Calculated properties

* free-standing (100) slab of polar orthorhombic (Pca21) HfO2 with 6 cation layers, polarization axis c, +1.5% applied biaxial strain, adsorbate-free: one-shot HSE06 on r2SCAN+rVV10 orbitals and geometries (remark: not checked against measurements; it may have no barrier to the lower form; only metastable; the k-mesh can miss a band edge) Eea relative to the bulk conduction-band edge (mean of both sides) 2.59 eV
* unsupported (112) nanosheet comprising 8 cationic layers of t-Hf0.5Zr0.5O2 (P42/nmc), 3.6 × 3.6 × 5.2 Å cell setting, Hf/Zr ordered in alternate layers, substitutional NH on 3 O site(s) per 37 Å² of each surface: r2SCAN+rVV10 (remark: not checked against measurements; sensitive to the arrangement of H; the k-mesh can miss a band edge) Eea relative to the bulk conduction-band edge (mean of both sides) 0.76 eV
* unsupported (112) nanosheet comprising 8 cationic layers of t-ZrO2 (P42/nmc), reference cell for hkl: 3.6 × 3.6 × 5.2 Å, adsorbate loading per face: 1 HF per 37 Å²: one-shot HSE06 on r2SCAN+rVV10 orbitals and geometries (remark: not checked against measurements; it may have no barrier to the lower form; sensitive to the arrangement of H; only metastable; the k-mesh can miss a band edge) Eea relative to the bulk conduction-band edge (mean of both sides) 3.57 eV